DFT results

reaction Ru(EtCp)(dmpd)* → Ru(dmpd)* + (EtCp)* on Ru(0001), dmpd: 2,4-dimethylpentadienyl
functional: rev-vdW-DF2
remark: this method missed its lab check; an adsorbed state has a lower form, perhaps behind a barrier; a lower path, on which other bonds change too, may exist; DFT didn't follow the whole path; the saddle is mainly another motion than the bond's breaking
activation barrier from the adsorbed reactant: 0.92 eV

reaction (Cp)* → cyclo[CCHCHCHCH]* + H* on Si-terminated MnP-type RhSi(011) (axes b < a < c)
functional: RPBE//rev-vdW-DF2
remark: the barrier may be too low, as DFT didn't follow the whole path
activation barrier from the adsorbed reactant: 1.39 eV

the reaction CH3C(CH)CH3* → CH3C(C)CH3* + H* on Al/Co-terminated CoAl(110)
functional: optB88-vdW//rev-vdW-DF2
remark: the same calculation in rev-vdW-DF2 missed its lab check
activation barrier from the adsorbed reactant: 0.07 eV

the reaction Al(CH3CH(CH2)CH3)2(acac)* → Al(CH3CH(CH2)CH3)2* + acac* on Al/Ni-terminated NiAl(110), acac: acetylacetonate
functional: r²SCAN+rVV10//rev-vdW-DF2
remark: the same calculation in rev-vdW-DF2 missed its lab check; only an estimate, as no saddle converged
activation barrier from the adsorbed reactant: 1.12 eV
energy of the transition state relative to the gas-phase reactant: -0.33 eV